When a free-standing (001) slab of monoclinic (P21/c) Hf$_{0.5}$Zr$_{0.5}$O$_2$ with 8 cation layers (2 H$_2$O adsorbed on each side of the slab per 27 Å² cell, alternating Hf and Zr cation planes) is calculated with PBEsol on r2SCAN+rVV10 geometries (remark: not checked against measurements; sensitive to the arrangement of H), the magnitude of the vacuum potential step across the slab is 0.29 eV.

We ran HSE06 on r2SCAN+rVV10 geometries on a free-standing (100) slab of monoclinic (P21/c) HfO$_2$ with 6 cation layers (double-sided HCl adsorption, 1 per side per 27 Å² cell) (remark: not checked against measurements; sensitive to the arrangement of H) and found that its magnitude of the vacuum potential step across the slab is 0.01 eV and its ionisation energy change ΔIE from the bare film (bulk band-edge reference, two-face average) is 0.82 eV.

When an unsupported (01$\bar{1}$2) slab of corundum-type α-Al$_2$O$_3$ (space group R$\bar{3}$c) containing 8 cation layers (orientation given for a 4.8 × 4.8 × 13.0 Å bulk cell, each surface carrying 1 adsorbed HF per 24 Å²) is calculated with r2SCAN+rVV10 (remark: not checked against measurements; sensitive to the arrangement of H), the magnitude of the vacuum potential step across the slab is 0.00 eV and the ionisation energy change ΔIE from the bare film (bulk band-edge reference, two-face average) is 1.41 eV.

We ran r2SCAN+rVV10 on a free-standing (101) film of 5 cation layers cut from tetragonal (P42/nmc) ZrO2 (indexed on a 3.6 × 3.6 × 5.2 Å cell, with 3 HCl taken up on each face per 45 Å² cell) (remark: not checked against measurements; sensitive to the arrangement of H) and found that its magnitude of the vacuum potential step across the slab is 0.00 eV and its ionisation energy change ΔIE from the bare film (bulk band-edge reference, two-face average) is 0.88 eV.

We ran LDA on r2SCAN+rVV10 geometries on a free-standing (112) film of 6 cation layers cut from anatase (I41/amd) TiO2 (with 1 HCl taken up on each face per 29 Å² cell) (remark: not checked against measurements; sensitive to the arrangement of H) and found that its magnitude of the vacuum potential step across the slab is 0.01 eV.

When an isolated slab of 8 cation layers cleaved from bulk Fm-3m fluorite CeO$_2$ parallel to (110) (double-sided H$_2$O adsorption, 6 per side per 42 Å² cell) is calculated with r2SCAN on r2SCAN+rVV10 geometries (remark: not checked against measurements; some molecules are loosely bound and turn easily; sensitive to the arrangement of H), the magnitude of the vacuum potential step across the slab is 0.00 eV.

When a free-standing β-Ga$_2$O$_3$ (010) slab (C2/m phase) with 10 cation layers (orientation given for a 12.2 × 3.0 × 5.8 Å bulk cell, each surface carrying 3 adsorbed HF per 69 Å²) is calculated with r2SCAN+rVV10 (remark: not checked against measurements; sensitive to the arrangement of H), the magnitude of the vacuum potential step across the slab is 0.00 eV.

We ran r2SCAN on r2SCAN+rVV10 geometries on an unsupported MgO(110) film (NaCl structure, Fm-3m, 10 cation layers) (2×2 supercell, 1 NH$_3$ adsorbed on each surface per 50 Å² cell) (remark: not checked against measurements; sensitive to the arrangement of H) and found that its magnitude of the vacuum potential step across the slab is 0.00 eV.